Simulation summary

MgCdSn2O6 in R3, (10-10)-plane biaxial strain: -0.75%
functional: DFT-PBEsol
electron effective mass m*: 0.23 m₀

altaite (PbTe), (001) plane strained biaxially by +1%, remaining dimensions unchanged
functional: GW (G0W0 from PBEsol)
calculated Eg^dir: 1.085 eV
experiment: unstrained PbTe (rocksalt, Fm-3m): smallest direct gap = 0.32 eV (300 K, direct)

Zn7Se2Te5 in R3m, (0001)-plane biaxial strain: -0.8%
functional: PET-OMat-S (machine-learned potential)
total energy per atom referenced to zero strain: 1.121 meV/atom
mean biaxial stress (tension positive): -0.800 GPa

V2CoNiSi8 in R3m, -1% biaxial strain in the (0001) plane
functional: rev-vdW-DF2
calculated energy band gap: 0.00 eV

PdNiGe2 in Pmc21, -0.75% uniaxial strain parallel to [010]
functional: DFT-PBEsol
DOS within ~0.2 eV of EF: 0.255 states/eV per atom
total energy per atom referenced to zero strain: 0.407 meV/atom
σ (uniaxial, tension positive): -0.899 GPa

LuTaO4 in P-4m2
functional: HSE06@PBE
calculated Eg^dir: 4.947 eV

GeBi2S2Te2 in I-4m2
functional: DFT-PBEsol
V/N: 29.0 Å³ per atom

GeHf3O8 in C2, sheared by +3.38% between the [001] and [010] axes
functional: PET-OMat-S (machine-learned potential)
total energy per atom referenced to zero strain: 1.945 meV/atom
σ_shear: 0.681 GPa

orthorhombic ZnSnN2 in Pna21
functional: revPBE+D3(BJ)
electron effective mass m*: 0.05 m₀

InCu2VF7 in Imma
functional: DFT (r2SCAN)
magnetization M: 0.25 μ_B/atom

B2 NiGa in Pm-3m
functional: DFT-PBE
B0: 152 GPa

WMoAl4 in F222
functional: EAM (force field)
remark: doubtful: it relaxed to a cell whose proportions differ from the given one's by over 8%
lowest zone-centre optic mode frequency (negative when imaginary): 66.43 cm-1

InGaAs2 in P3m1
functional: DFT-PBEsol
formation energy per atom: -0.22 eV/atom

Ba2HfZrO6 in P4/mmm, -1.5% uniaxial strain along [110], other dimensions held
functional: DFT-PBEsol
lowest zone-centre optic mode frequency (negative when imaginary): 80.30 cm-1
average electronic part of the relative permittivity: 4.834
long-wavelength refractive index n∞ averaged over polarisation directions: 2.199

Zn4S3O in P3m1, +2% biaxial strain in the (0001) plane
functional: r²SCAN+rVV10
calculated energy band gap: 1.42 eV

Hf5NbCN5 in P3m1, at p = 4 GPa
functional: DFT (r2SCAN)
calculated energy band gap: 0.00 eV

w-BN
functional: rVV10
polycrystalline longitudinal elastic wave velocity vl: 15.91 km s⁻¹
isotropic aggregate VS: 10.51 km s⁻¹
elastic Debye temperature θD: 1880 K
experiment: longitudinal speed of sound = 16000 m/s (wurtzite, orientational average, inelastic X-ray scattering), transverse speed of sound = 11450 m/s (wurtzite, orientational average, inelastic X-ray scattering), Debye temperature = 1460 K (w-BN (wurtzite))

CaCl2 in Fm-3m, (001)-plane biaxial strain: +1%
functional: SevenNet-l3i5+D3(BJ) (machine-learned potential)
total energy per atom referenced to zero strain: 1.614 meV/atom
mean biaxial stress (tension positive): 1.028 GPa

NbMo3O8 in C2/m
functional: DFT-PBE
remark: doubtful: the average over energy may be far from the value at the Fermi level itself, and can even change the other way
DOS within ~0.4 eV of EF: 0.423 states/eV per atom

CrAsSe4, sheet, +1.5% biaxial strain in its plane
functional: HSEsol
remark: doubtful: this k-mesh is coarse for a metal
work function Φ: 6.10 eV

Gd2Zn17 in R-3m
functional: SevenNet-0 (machine-learned potential)
formation energy per atom: -0.25 eV/atom

Mg2ZnO3 in I4/mmm, (001)-plane biaxial strain: -0.75%
functional: SevenNet-0 (machine-learned potential)
V/N: 9.7 Å³ per atom

Cs2Se in P63/mmc, at p = 2 GPa
functional: rVV10
calculated Eg^dir: 2.105 eV

Pt2Ni2GeSi in P-6m2
functional: MACE-MPA-0 (machine-learned potential)
C44: 31.00 GPa